DFT results

first intermediate in the aqueous cleavage of the Ti-O bond of Ti(OH)3-OSi(OH)3 (a cluster model of a silicate of Ti) by HF, 3 further explicit waters, etchant at 1 mol/L, a path on which the metal first binds the new group; at this point: with the bond whole and a new group other than water on the metal
functional: ωB97M-V/SMD//B3LYP-D4
Wiberg bond index of the newly formed Ti–F bond: 0.66